When substitutional indium on the zinc site (In_Zn) in zinc blende ZnS is calculated with DD-RSH-CAM (remark: a lower state may be missing; a charge may not be stable; this method missed its lab check on levels), the zero-phonon transition energy for hole capture by the q = 0 defect is 3.70 eV, the lattice relaxation energy for hole capture by the 0 charge state is 0.94 eV, the avg. phonon energy (h⁺ capture at q = 0) is 31 meV, the lower bound on the electron–phonon coupling strength (Huang–Rhys S) for hole capture at defect charge 0 is 30.6, the classical barrier for nonradiative hole capture in charge state 0 is 2.02 eV and the luminescence band maximum for radiative capture of a hole by the defect with charge 0 is 2.76 eV.
When the reaction O-H* + O-Zr(OH)3* → (O)2Zr(OH)2* + H2O (condensation; following O-H* + ZrCl4 → O-ZrCl3* + HCl and then O-ZrCl3* + H2O → O-ZrCl2(OH)* + HCl and then O-ZrCl2(OH)* + H2O → O-ZrCl(OH)2* + HCl and then O-ZrCl(OH)2* + H2O → O-Zr(OH)3* + HCl; the grafted Zr is bonded to two O and one OH of the surface) on hydroxylated monoclinic HfO2(-111), with 2.3 terminal OH and 2.3 bridging OH per nm² (1.31 nm² cell) is calculated with r2SCAN+rVV10, the transition-state interatomic distance of the H–O bond made in the reaction is 1.16 Å, the transition-state interatomic distance of the O–H bond broken in the reaction is 1.30 Å, the transition-state interatomic distance of the Zr–O bond broken in the reaction is 2.19 Å and the lower limit of the transition-state imaginary frequency is 710 cm⁻¹.
We ran transition-state theory on r2SCAN+rVV10 with PBEsol's prefactor on a single In adatom on the Rh(111) surface (remark: this method missed its lab check on barriers; the slab's magnetism may be an artefact) and found that its hopping rate per path in the easiest direction at 25 °C is 5.2e+10 s⁻¹.
We ran DFT (r2SCAN) on dissolved Cr in rhodium silicide (RhSi) [Pnma] (Δμi ≤ 0 and vacancy E_f ≥ 0 as the only bounds on the rich limits, no limits from other compounds) (remark: this method missed its lab check; this route is in doubt) and found that its activation energy for Rh-vacancy-mediated diffusion at equilibrium under Rh-rich conditions, referenced to the most stable site is 6.32 eV and its equilibrium activation energy Q for diffusion via Rh vacancies in the Si-rich limit, measured from its lowest-energy site is 4.15 eV.